Calculated properties

compound, system, theory, remark, result
the reaction AlH(CH3)I* → AlH(CH3)* + I* on Al/Cu-terminated η2-CuAl(001) (axes b < c < a), -, harmonic transition-state theory on rev-vdW-DF2, this method missed its lab check on barriers, "lg(k_fwd/s⁻¹) at 200 °C 10.6; lg(k_fwd/s⁻¹) at 300 °C 11.0; lg(k_fwd/s⁻¹) at 400 °C 11.3; log10 of the reverse rate constant in s⁻¹ at 300 °C, per site at unit coverages 9.7; log10 of the reaction probability per gas-surface collision at 300 °C 0.0"
dissociation of adsorbed Si₂H₆ into 2 adsorbed SiH₃ on Ru(0001) at a Cl precoverage of 5.9 nm⁻², slab cell with a surface area of 1.02 nm², harmonic transition-state theory on RPBE//rev-vdW-DF2, "an adsorbate has partly split; it may split as it lands; the barrier may be too low, as DFT didn't follow the whole path", lg(k_fwd/s⁻¹) at 200 °C 7.1; lg(k_fwd/s⁻¹) at 300 °C 8.1; lg(k_fwd/s⁻¹) at 400 °C 8.7
reaction MoO2(acac)2* → MoO2(CH3C(O)CHC(CH2)O)(acac)* + H* on Mo(321) precovered with 9.0 NH per nm², "1.67 nm² cell, acac: acetylacetonate", harmonic transition-state theory on RPBE//rev-vdW-DF2, "the layer rearranges into a higher form than its reference, and a lower one may exist; the search may have missed a lower arrangement of the layer; may be too fast, as any rise to the separated fragments isn't counted", "lg(k_fwd/s⁻¹) at 200 °C 9.3; lg(k_fwd/s⁻¹) at 300 °C 10.0; lg(k_fwd/s⁻¹) at 400 °C 10.5; log10 γ (reaction probability per gas-phase collision with the surface, no blocking by the layer, 300 °C) -5.7"
the reaction Ni(iPr-dad)2* → Ni(iPr-dad)* + iPr-dad* on Al/Ni-terminated NiAl(110) precovered with 1.8 CH3CH(CH2)CH3 per nm², "1.64 nm² cell, iPr-dad: 1,4-diisopropyl-1,4-diazabutadiene", harmonic transition-state theory on RPBE//rev-vdW-DF2, "DFT didn't follow the whole path; may be too fast, as any rise to the separated fragments isn't counted; the reactant is unbound in this method, so this means little", lg(k_fwd/s⁻¹) at 200 °C -14.7; lg(k_fwd/s⁻¹) at 300 °C -10.3; lg(k_fwd/s⁻¹) at 400 °C -7.2
Al-to-Ru ligand transfer on Al/Ru-terminated RuAl(110) (Al(CH₃CH(CH₂)CH₃)3F* + RuF₄* → Al(CH₃CH(CH₂)CH₃)2F* + Ru(CH₃CH(CH₂)CH₃)F₄*), -, harmonic transition-state theory on rev-vdW-DF2, "this method missed its lab check on barriers; the barrier may be too low, as DFT didn't follow the whole path", "log10 of the forward reaction rate per site in s⁻¹ at unit coverages and 200 °C 2.6; log10 of the forward reaction rate per site in s⁻¹ at unit coverages and 300 °C 4.5; log10 of the forward reaction rate per site in s⁻¹ at unit coverages and 400 °C 5.9; log10 of the reverse rate constant in s⁻¹ at 300 °C, per site at unit coverages -1.7"
reaction Ir(EtCp)(chd)* → Ir(EtCp)* + chd* on Ir(111) precovered with 5.0 O per nm², "1.61 nm² cell, chd: 1,3-cyclohexadiene", harmonic transition-state theory on RPBE//rev-vdW-DF2, "an adsorbed state may be short-lived; the path may rise further; only an estimate, as no saddle converged; may be too fast, as any rise to the separated fragments isn't counted; the reactant is unbound in this method, so this means little", lg(k_fwd/s⁻¹) at 200 °C 7.5; lg(k_fwd/s⁻¹) at 300 °C 8.2; lg(k_fwd/s⁻¹) at 400 °C 8.7
"SiH₂Cl₂* → SiHCl₂* + H* on Ta-precovered, Si-terminated TaSi₂(101̄2) (17.7 Ta/nm²)", slab cell with a surface area of 1.53 nm², harmonic transition-state theory on rev-vdW-DF2, "this method missed its lab check on clean surfaces' barriers; the surface itself rearranges; an adsorbed state may be short-lived; it may split as it lands; the layer has a lower arrangement that the search missed; the barrier may be far too high, as the path may not begin at the reactant's lowest pose; the saddle is mainly another motion than the bond's breaking; further bonds break past the saddle", lg(k_fwd/s⁻¹) at 200 °C -14.8; lg(k_fwd/s⁻¹) at 300 °C -9.7; lg(k_fwd/s⁻¹) at 400 °C -6.2
"*Ti(CH₃)Cl₃ + *H → *Ti(CH₃)Cl₂ + *HCl on C54-TiSi₂(111), Si-terminated, with 17.6 H/nm² preadsorbed", slab cell with a surface area of 1.36 nm², harmonic transition-state theory on r2SCAN+rVV10//rev-vdW-DF2, "the same calculation in rev-vdW-DF2 missed its lab check on clean surfaces' barriers; the surface itself rearranges; the layer rearranges into a higher form than its reference, and a lower one may exist; it may split as it lands; the layer has a lower arrangement that the search missed; the barrier may be far too high, as the path may not begin at the reactant's lowest pose; the search may have missed a lower arrangement of the layer; may include a further rebuilding of the surface; may be too fast, as any rise to the separated fragments isn't counted", log10 of the forward reaction rate per site in s⁻¹ at unit coverages and 200 °C -19.7; log10 of the forward reaction rate per site in s⁻¹ at unit coverages and 300 °C -13.7; log10 of the forward reaction rate per site in s⁻¹ at unit coverages and 400 °C -9.5